Simulation summary

BEEF-vdW against the same mixture relaxed again gives trigonal Mn2HfC2 [P-3m1, trigonal] (compare: mixture) an E(compound) − E(competing-phase mixture) in BEEF-vdW of 45 meV per atom.
BEEF-vdW against the same mixture relaxed again predicts that monoclinic Hf5B2 [C2/m, monoclinic] (compare: mixture) has an E(compound) − E(competing-phase mixture) in BEEF-vdW of 20 meV per atom.
BEEF-vdW against the same mixture relaxed again predicts that rhombohedral Sn4As2Se [R-3m, rhombohedral] (compare: mixture) (remark: relaxed again to a volume 9% larger than its try's) has an E(compound) − E(competing-phase mixture) in BEEF-vdW of 10 meV per atom.
BEEF-vdW against the same mixture relaxed again predicts that orthorhombic PdScB [Pmmm, orthorhombic] (compare: mixture) has an E(compound) − E(competing-phase mixture) in BEEF-vdW of 85 meV per atom.
BEEF-vdW against the same mixture relaxed again predicts that monoclinic GeSi2Te5 [P2_1/c, monoclinic] (compare: mixture) (remark: relaxed again to an a axis 6% longer than its try's) has an E(compound) − E(competing-phase mixture) in BEEF-vdW of 14 meV per atom.
BEEF-vdW against the same mixture relaxed again gives monoclinic VIr2O7 [Cc, monoclinic] (compare: mixture) an E(compound) − E(competing-phase mixture) in BEEF-vdW of 48 meV per atom.
BEEF-vdW against the same mixture relaxed again gives MnAu6Zn [P21/m] (compare: mixture) an E(compound) − E(competing-phase mixture) in BEEF-vdW of 4 meV per atom.
BEEF-vdW against the same mixture relaxed again predicts that orthorhombic sodium beryllate [Ibam, orthorhombic] (compare: mixture) has an E(compound) − E(competing-phase mixture) in BEEF-vdW of 6 meV per atom.
BEEF-vdW against the same mixture relaxed again predicts that orthorhombic Cr5B [Cmcm, orthorhombic] (compare: mixture) has an E(compound) − E(competing-phase mixture) in BEEF-vdW of 26 meV per atom.
BEEF-vdW against the same mixture relaxed again predicts that cubic Cu4MgY [F-43m, cubic] (compare: mixture) has an E(compound) − E(competing-phase mixture) in BEEF-vdW of -29 meV per atom.
BEEF-vdW against the same mixture relaxed again gives orthorhombic IrMg2O4 [Imma, orthorhombic] (compare: mixture) an E(compound) − E(competing-phase mixture) in BEEF-vdW of 49 meV per atom.
BEEF-vdW against the same mixture relaxed again gives Sc5C2 [C2/m] (compare: mixture) an E(compound) − E(competing-phase mixture) in BEEF-vdW of 10 meV per atom.